{"compound": "WPt2Cu", "space_group": "P4/mmm", "system": "+0.75% biaxial strain in the (100) plane", "method": "r2SCAN meta-GGA", "remark": "without LO-TO splitting", "maximum zone-center phonon frequency (no LO-TO splitting) [1/cm]": 208}
{"compound": "YCo2P2", "space_group": "I4/mmm", "method": "HSE12s", "volume per atom [A^3/atom]": 13.7}
{"compound": "Nb5W", "space_group": "Cmmm", "method": "PET-OMat-S (machine-learned potential)", "volume per atom [A^3/atom]": 17.9}
{"compound": "Ga4PAsSb2", "space_group": "R3m", "method": "optB88-vdW", "remark": "doubtful: it includes the strain energy of another functional's geometry", "formation energy [eV per atom]": -0.20}
{"compound": "Y2RhAuAl4", "space_group": "Amm2", "method": "MS0", "formation energy [eV per atom]": -0.88}
{"compound": "ScInS2", "space_group": "R3m", "method": "PET-OMat-S (machine-learned potential)", "bulk modulus B0 [GPa]": 48}
{"compound": "CuFeI4", "space_group": "I-4", "method": "r2SCAN meta-GGA", "remark": "not the ground state", "volume per atom [A^3/atom]": 37.3}
{"compound": "LaTiZnGe2", "space_group": "I-4m2", "method": "HSE06 hybrid DFT", "mean density of states in a window of roughly ±0.2 eV centred on EF [states/eV per atom]": 0.238, "electron spin polarization in an energy window around EF [%]": 39.20, "maximum spin magnetic moment on a single atom [μB]": 0.571}
{"compound": "ordered SrAgP0.5As0.5", "space_group": "P-6m2", "system": "at 1 GPa", "method": "HSE06 hybrid DFT", "calculated VBM–CBM gap [eV]": 0.64}
{"compound": "V2Ru3", "space_group": "I4/mmm", "method": "HSE06 hybrid DFT", "formation energy [eV per atom]": -0.36}
{"compound": "Cd2Sn2As2BiSb", "space_group": "C2", "method": "SevenNet-l3i5+D3(BJ) (machine-learned potential)", "remark": "without LO-TO splitting", "maximum zone-center phonon frequency (no LO-TO splitting) [1/cm]": 198}
{"compound": "VRuAgAu", "space_group": "Pmmm", "method": "WC", "remark": "doubtful", "calculated VBM–CBM gap [eV]": 0.00}